DFT results

Ga5N4P (R3m) by r2SCAN+SOC → density of states within about 0.2 eV of the Fermi energy 0.043 states/eV per atom
AsBi7S12 (Pm) by rVV10 (remark: doubtful: the cell and its end members may not have kept one structure) → mixing energy relative to As2S3 and Bi2S3 in the Pnma structure 9.700 meV/atom
As2Cs2Cu3K (R-3m) by PET-OMat-S (machine-learned potential) (remark: doubtful: the cell and its end members may not have kept one structure) → mixing energy relative to K3Cu3As2 and Cs3Cu3As2 in the R-3m structure 42.20 meV/atom
stannite CoCu2GeSe4 by HSE06 → maximum local spin moment 2.508 Bohr magnetons